NbCsN₂ (Fd-3m, no. 227)
functional: r2SCAN
electronic dielectric permittivity ε_el (r2SCAN meta-GGA): 6.56

Zn₃TlPTe₃ (R3m, no. 160)
functional: r2SCAN+rVV10
E_form: -0.35 eV atom⁻¹

RbFeSe2 (C2/c)
functional: r2SCAN
D_calc: 4.11 g/cc
decomposition energy (negative if stable): -61 meV per atom
cohesive energy E_c: 3.57 eV atom⁻¹

Be₂CaB₂N₄ (P4/m, no. 83)
functional: PBE
average volume per atom: 7.6 Å³ per atom

Bi₂CdEu₂ (Cmc2₁, no. 36)
functional: r2SCAN+rVV10
remark: the magnetic order is undecided
magnetic moment: 2.80 Bohr magnetons per atom

Li2PdSb2 (P21/c)
functional: r2SCAN
magnetic moment: 0.00 Bohr magnetons per atom

SnCrTlS₄ (Pm, no. 6)
functional: r2SCAN+rVV10
average volume per atom: 24.2 Å³ per atom

FeZnCsF₆ (Imma, no. 74), element: Fe
functional: PBEsol+U+V (U and V by linear response)
PBEsol+U+V max. site moment: 3.95 μ_B

Bi₃SrO₄Cl₃ (I4mm, no. 107)
functional: HSE06+D3
E_form: -1.70 eV atom⁻¹

HfS2 (P-3m1)
functional: PBE
average volume per atom: 26.4 Å³ per atom

VO (C2/m, no. 12)
functional: r2SCAN+U
D_calc: 5.56 g/cc
decomposition energy (negative if stable): 30 meV per atom
lab value: VO (rock-salt, Fm-3m): density = 5.55 g/cm³ (298 K, highly defective lattice with vacancies, pyknometry)

Fe₂LiKO₄ (P2₁, no. 4)
functional: r2SCAN
average volume per atom: 14.5 Å³ per atom

MgB₂C₂ (Pnnm, no. 58)
functional: r2SCAN, on the structure from HSE06, of the electrons alone, at long wavelengths
r2SCAN refractive index: 2.775
birefringence calculated with r²SCAN: 0.642

Ni₄SrO₈ (R-3m, no. 166)
functional: r2SCAN+U
volumetric swelling on lithium uptake: -6.1 %
average open-circuit voltage (OCV) for Li insertion: 3.14 V
mean binding energy of lithium atoms occupying interstitial voids: 3.14 eV atom⁻¹
lithium atoms accommodated per host formula unit: 2
energy above competing phases after full Li insertion: 84 meV per atom

CoPO₄ (Cc, no. 9)
functional: r2SCAN+U
D_calc: 2.75 g/cc
decomposition energy (negative if stable): 68 meV per atom

Pt₃BaB₂ (P6/mmm, no. 191)
functional: r2SCAN
E_form: -0.43 eV atom⁻¹

Mo₃Al₂O₁₂ (R-3c, no. 167)
functional: r2SCAN+U
average volume per atom: 16.1 Å³ per atom

chalcopyrite CuAlSe2 (I-42d)
functional: r2SCAN
D_calc: 4.77 g/cc
decomposition energy (negative if stable): -44 meV per atom
cohesive energy E_c: 3.89 eV atom⁻¹
lab value: density = 4.7 g/cm³ (chalcopyrite)

K2PdCl6 (I4/m)
functional: PBE
magnetic moment: 0.00 Bohr magnetons per atom

BaAlBO4 (I-4)
functional: r2SCAN
average volume per atom: 13.5 Å³ per atom

HBO₂ (P2₁2₁2₁, no. 19)
functional: an optimally tuned hybrid (PBE-based)
offset of the lowest direct gap above the band gap, calculated with the optimally tuned hybrid: 0.00 eV
tuned fraction of short-range exact exchange: 36.3 %
Wannier function spread (tuning orbital): 1.50 Å²

SnZrLa (I4/mmm, no. 139)
functional: PBE
average volume per atom: 29.0 Å³ per atom

Fe₅B₂ (Cmmm, no. 65)
functional: r2SCAN
magnetic moment: 1.74 Bohr magnetons per atom

WSi₂N₄ (P6₃/mmc, no. 194)
functional: PBE
computed band gap: 2.31 eV